{"compound": "gaseous MoMe3", "system": "name: trimethylmolybdenum", "method": "binary-encounter-Bethe (BEB) theory on Hartree-Fock orbitals with an ωB97M-V threshold", "remark": "not checked against measurements; Hartree-Fock's electronic state may differ from DFT's", "maximum of the total ionization cross section σ_ion(E) for electron collisions [Å²]": 14.8, "electron impact energy at maximum σ_ion [eV]": 70}
{"compound": "gaseous Si(NH2)(NMe2)", "system": "name: amido(dimethylamido)silicon", "method": "binary-encounter-Bethe (BEB) theory on Hartree-Fock orbitals with an ωB97M-V threshold", "remark": "not checked against measurements", "maximum of the total ionization cross section σ_ion(E) for electron collisions [Å²]": 13.5, "electron impact energy at maximum σ_ion [eV]": 72}
{"compound": "gaseous InMe(nPr)", "system": "name: methyl(propyl)indium", "method": "binary-encounter-Bethe (BEB) theory on Hartree-Fock orbitals with an ωB97M-V threshold", "remark": "not checked against measurements", "maximum of the total ionization cross section σ_ion(E) for electron collisions [Å²]": 15.8, "electron impact energy at maximum σ_ion [eV]": 72}
{"compound": "gaseous InCl3(thf)", "system": "name: trichloro(tetrahydrofuran)indium", "method": "binary-encounter-Bethe (BEB) theory on Hartree-Fock orbitals with an ωB97M-V threshold", "remark": "not checked against measurements", "maximum of the total ionization cross section σ_ion(E) for electron collisions [Å²]": 23.3, "electron impact energy at maximum σ_ion [eV]": 78}
{"compound": "gaseous Au(N2)", "system": "name: (dinitrogen)gold", "method": "binary-encounter-Bethe (BEB) theory on Hartree-Fock orbitals with an ωB97M-V threshold", "remark": "not checked against measurements; Hartree-Fock's electronic state may differ from DFT's", "maximum of the total ionization cross section σ_ion(E) for electron collisions [Å²]": 8.81, "electron impact energy at maximum σ_ion [eV]": 82}
{"compound": "gaseous Te(vinyl)2", "system": "name: divinyltellurium", "method": "binary-encounter-Bethe (BEB) theory on Hartree-Fock orbitals with an ωB97M-V threshold", "remark": "not checked against measurements", "maximum of the total ionization cross section σ_ion(E) for electron collisions [Å²]": 14.8, "electron impact energy at maximum σ_ion [eV]": 64}
{"compound": "gaseous Al(SiMe3)Cl", "system": "name: chloro(trimethylsilyl)aluminium", "method": "binary-encounter-Bethe (BEB) theory on Hartree-Fock orbitals with an ωB97M-V threshold", "remark": "not checked against measurements", "maximum of the total ionization cross section σ_ion(E) for electron collisions [Å²]": 18.7, "electron impact energy at maximum σ_ion [eV]": 64}
{"compound": "gaseous RhCp(CO)2", "system": "name: dicarbonyl(cyclopentadienyl)rhodium", "method": "binary-encounter-Bethe (BEB) theory on Hartree-Fock orbitals with an ωB97M-V threshold", "remark": "not checked against measurements; Hartree-Fock's electronic state may differ from DFT's", "maximum of the total ionization cross section σ_ion(E) for electron collisions [Å²]": 20.3, "electron impact energy at maximum σ_ion [eV]": 83}
{"compound": "gaseous HCNH", "system": "name: iminomethyl radical", "method": "binary-encounter-Bethe (BEB) theory on Hartree-Fock orbitals with an ωB97M-V threshold", "maximum of the total ionization cross section σ_ion(E) for electron collisions [Å²]": 4.27}
{"compound": "gaseous HfCp2Br", "system": "name: bromobis(cyclopentadienyl)hafnium", "method": "binary-encounter-Bethe (BEB) theory on Hartree-Fock orbitals with an ωB97M-V threshold", "remark": "not checked against measurements; Hartree-Fock's electronic state may differ from DFT's", "maximum of the total ionization cross section σ_ion(E) for electron collisions [Å²]": 30.0, "electron impact energy at maximum σ_ion [eV]": 70}
{"compound": "gaseous SI2", "system": "name: sulfur diiodide", "method": "binary-encounter-Bethe (BEB) theory on Hartree-Fock orbitals with an ωB97M-V threshold", "remark": "not checked against measurements", "maximum of the total ionization cross section σ_ion(E) for electron collisions [Å²]": 13.8, "electron impact energy at maximum σ_ion [eV]": 56}
{"compound": "gaseous NbO(OH)2", "system": "name: dihydroxooxoniobium", "method": "binary-encounter-Bethe (BEB) theory on Hartree-Fock orbitals with an ωB97M-V threshold", "remark": "not checked against measurements; Hartree-Fock's electronic state may differ from DFT's", "maximum of the total ionization cross section σ_ion(E) for electron collisions [Å²]": 8.95, "electron impact energy at maximum σ_ion [eV]": 92}
{"compound": "gaseous CuCp(OH2)", "system": "name: aqua(cyclopentadienyl)copper", "method": "binary-encounter-Bethe (BEB) theory on Hartree-Fock orbitals with an ωB97M-V threshold", "remark": "not checked against measurements; Hartree-Fock's electronic state may differ from DFT's", "maximum of the total ionization cross section σ_ion(E) for electron collisions [Å²]": 16.9, "electron impact energy at maximum σ_ion [eV]": 83}
{"compound": "gaseous BOI", "system": "name: iodooxoboron", "method": "binary-encounter-Bethe (BEB) theory on Hartree-Fock orbitals with an ωB97M-V threshold", "remark": "not checked against measurements", "maximum of the total ionization cross section σ_ion(E) for electron collisions [Å²]": 7.33, "electron impact energy at maximum σ_ion [eV]": 69}
{"compound": "gaseous MgMe2", "system": "name: dimethylmagnesium", "method": "binary-encounter-Bethe (BEB) theory on Hartree-Fock orbitals with an ωB97M-V threshold", "remark": "not checked against measurements", "maximum of the total ionization cross section σ_ion(E) for electron collisions [Å²]": 9.54, "electron impact energy at maximum σ_ion [eV]": 62}
{"compound": "gaseous Ni(CO)(PH3)", "system": "name: carbonyl(phosphine)nickel", "method": "binary-encounter-Bethe (BEB) theory on Hartree-Fock orbitals with an ωB97M-V threshold", "remark": "not checked against measurements; its ionization threshold is unsure; Hartree-Fock's electronic state may differ from DFT's", "maximum of the total ionization cross section σ_ion(E) for electron collisions [Å²]": 10.8, "electron impact energy at maximum σ_ion [eV]": 90}
{"compound": "gaseous Sn(NH2)4", "system": "name: tetraamidotin", "method": "binary-encounter-Bethe (BEB) theory on Hartree-Fock orbitals with an ωB97M-V threshold", "remark": "not checked against measurements", "maximum of the total ionization cross section σ_ion(E) for electron collisions [Å²]": 13.9, "electron impact energy at maximum σ_ion [eV]": 75}
{"compound": "gaseous Mo(PF3)", "system": "name: (trifluorophosphine)molybdenum", "method": "binary-encounter-Bethe (BEB) theory on Hartree-Fock orbitals with an ωB97M-V threshold", "remark": "not checked against measurements; Hartree-Fock's electronic state may differ from DFT's; a ground state's spin is unsure", "maximum of the total ionization cross section σ_ion(E) for electron collisions [Å²]": 11.2, "electron impact energy at maximum σ_ion [eV]": 86}
{"compound": "gaseous AgMe", "system": "name: methylsilver", "method": "binary-encounter-Bethe (BEB) theory on Hartree-Fock orbitals with an ωB97M-V threshold", "remark": "not checked against measurements; Hartree-Fock's electronic state may differ from DFT's", "maximum of the total ionization cross section σ_ion(E) for electron collisions [Å²]": 8.43, "electron impact energy at maximum σ_ion [eV]": 79}
{"compound": "gaseous Mo(PF3)5", "system": "name: pentakis(trifluorophosphine)molybdenum", "method": "binary-encounter-Bethe (BEB) theory on Hartree-Fock orbitals with an ωB97M-V threshold", "remark": "not checked against measurements; Hartree-Fock's electronic state may differ from DFT's", "maximum of the total ionization cross section σ_ion(E) for electron collisions [Å²]": 28.9, "electron impact energy at maximum σ_ion [eV]": 110}
{"compound": "gaseous Ga(OMe)3", "system": "name: trimethoxogallium", "method": "binary-encounter-Bethe (BEB) theory on Hartree-Fock orbitals with an ωB97M-V threshold", "remark": "not checked against measurements", "maximum of the total ionization cross section σ_ion(E) for electron collisions [Å²]": 15.5, "electron impact energy at maximum σ_ion [eV]": 88}
{"compound": "gaseous SnH(OMe)3", "system": "name: hydridotrimethoxotin", "method": "binary-encounter-Bethe (BEB) theory on Hartree-Fock orbitals with an ωB97M-V threshold", "remark": "not checked against measurements", "maximum of the total ionization cross section σ_ion(E) for electron collisions [Å²]": 16.2, "electron impact energy at maximum σ_ion [eV]": 83}
{"compound": "gaseous MoMeF", "system": "name: fluoro(methyl)molybdenum", "method": "binary-encounter-Bethe (BEB) theory on Hartree-Fock orbitals with an ωB97M-V threshold", "remark": "not checked against measurements; Hartree-Fock's electronic state may differ from DFT's", "maximum of the total ionization cross section σ_ion(E) for electron collisions [Å²]": 8.97, "electron impact energy at maximum σ_ion [eV]": 80}
{"compound": "gaseous PtI2", "system": "name: platinum diiodide", "method": "binary-encounter-Bethe (BEB) theory on Hartree-Fock orbitals with an ωB97M-V threshold", "remark": "not checked against measurements; its ionization threshold is unsure; Hartree-Fock's electronic state may differ from DFT's", "maximum of the total ionization cross section σ_ion(E) for electron collisions [Å²]": 15.5, "electron impact energy at maximum σ_ion [eV]": 58}